* Tl2Bi2US6 (C2/m): r2SCAN+rVV10 average net Bader charge per Tl atom 0.64 e, average net Bader charge per Bi atom 1.37 e, average net Bader charge per U atom 2.10 e, average net Bader charge per S atom -1.02 e
* Na3AgSn2O6 (C2/m): DFT-r2SCAN average net Bader charge per Na atom 0.87 e, average net Bader charge per Ag atom 0.55 e, average net Bader charge per Sn atom 2.47 e, average net Bader charge per O atom -1.35 e
* Mg$_{2}$Ni$_{3}$Sn (R$\bar{3}$m): DFT-r2SCAN average net Bader charge per Mg atom 1.58 e, average net Bader charge per Ni atom -0.87 e, average net Bader charge per Sn atom -0.54 e
* EuPdTeO$_{6}$ (P312): DFT-r2SCAN average net Bader charge per Eu atom 2.05 e, average net Bader charge per Pd atom 1.39 e, average net Bader charge per Te atom 3.39 e, average net Bader charge per O atom -1.14 e
* Y$_{2}$AlCrO$_{6}$ (P2$_{1}$/c): r2SCAN+U average net Bader charge per Y atom 2.24 e, average net Bader charge per Al atom 2.59 e, average net Bader charge per Cr atom 1.85 e, average net Bader charge per O atom -1.48 e
* YAu2O4 (C2/c): DFT-r2SCAN average net Bader charge per Y atom 2.30 e, average net Bader charge per Au atom 0.97 e, average net Bader charge per O atom -1.06 e
* PbV$_{4}$Se$_{8}$ (C2/m): DFT-r2SCAN average net Bader charge per Pb atom 1.02 e, average net Bader charge per V atom 1.40 e, average net Bader charge per Se atom -0.83 e
* Na$_{3}$Cd$_{2}$PaS$_{6}$ (C2/m): DFT-r2SCAN average net Bader charge per Na atom 0.86 e, average net Bader charge per Cd atom 1.02 e, average net Bader charge per Pa atom 2.39 e, average net Bader charge per S atom -1.17 e
* La$_{5}$PdAu$_{2}$ (Pbam): DFT-r2SCAN average net Bader charge per La atom 1.11 e, average net Bader charge per Pd atom -1.73 e, average net Bader charge per Au atom -1.90 e
* Sb$_{8}$Se$_{3}$S$_{9}$ (P$\bar{1}$): r2SCAN+rVV10 average net Bader charge per Sb atom 1.21 e, average net Bader charge per Se atom -0.66 e, average net Bader charge per S atom -0.86 e
* Ba$_{8}$IrIn$_{2}$ (C2/m): DFT-r2SCAN average net Bader charge per Ba atom 0.85 e, average net Bader charge per Ir atom -2.46 e, average net Bader charge per In atom -2.17 e
* Cs4InAsCl12 (P4/mmm, no. 123): r2SCAN+rVV10 average net Bader charge per Cs atom 0.87 e, average net Bader charge per In atom 1.72 e, average net Bader charge per As atom 1.83 e, average net Bader charge per Cl atom -0.59 e
* Cs$_{2}$KAg$_{2}$Br$_{7}$ (I4/mmm): r2SCAN+rVV10 average net Bader charge per Cs atom 0.85 e, average net Bader charge per K atom 0.88 e, average net Bader charge per Ag atom 0.64 e, average net Bader charge per Br atom -0.55 e
* Ca$_{2}$HfVO$_{6}$ (C2/m): r2SCAN+U average net Bader charge per Ca atom 1.61 e, average net Bader charge per Hf atom 2.65 e, average net Bader charge per V atom 2.25 e, average net Bader charge per O atom -1.35 e
* Rb$_{6}$BaBr$_{8}$ (Fm$\bar{3}$m): r2SCAN+rVV10 average net Bader charge per Rb atom 0.84 e, average net Bader charge per Ba atom 1.54 e, average net Bader charge per Br atom -0.82 e
* YPtAgAu (F-43m): DFT-r2SCAN average net Bader charge per Y atom 1.83 e, average net Bader charge per Pt atom -1.08 e, average net Bader charge per Ag atom 0.03 e, average net Bader charge per Au atom -0.78 e
* CsTlTiF$_{6}$ (P312): DFT-r2SCAN average net Bader charge per Cs atom 0.95 e, average net Bader charge per Tl atom 0.90 e, average net Bader charge per Ti atom 2.54 e, average net Bader charge per F atom -0.73 e
* Sr$_{2}$Ca$_{3}$Mg$_{2}$ (Cmmm): DFT-r2SCAN average net Bader charge per Sr atom 0.79 e, average net Bader charge per Ca atom 0.71 e, average net Bader charge per Mg atom -1.86 e
* RaSrCu$_{3}$AmO$_{7}$ (Pmm2): r2SCAN+U average net Bader charge per Ra atom 1.59 e, average net Bader charge per Sr atom 1.62 e, average net Bader charge per Cu atom 1.08 e, average net Bader charge per Am atom 2.23 e, average net Bader charge per O atom -1.24 e
* MgAl3 (P63/mmc): DFT-r2SCAN average net Bader charge per Mg atom 1.56 e, average net Bader charge per Al atom -0.52 e
* La$_{5}$Ru$_{3}$Ga$_{2}$ (I2$_{1}$3): DFT-r2SCAN average net Bader charge per La atom 1.10 e, average net Bader charge per Ru atom -1.53 e, average net Bader charge per Ga atom -0.47 e
* Au2Sn (I4/mmm): DFT-r2SCAN average net Bader charge per Au atom -0.41 e, average net Bader charge per Sn atom 0.83 e
* Ni$_{6}$Ga$_{3}$Al (P2$_{1}$/m): DFT-r2SCAN average net Bader charge per Ni atom -0.49 e, average net Bader charge per Ga atom 0.33 e, average net Bader charge per Al atom 1.93 e
* C$_{8}$H$_{24}$As$_{6}$BiN$_{2}$RbS$_{12}$ (R$\bar{3}$): r2SCAN+rVV10 average net Bader charge per S atom -0.74 e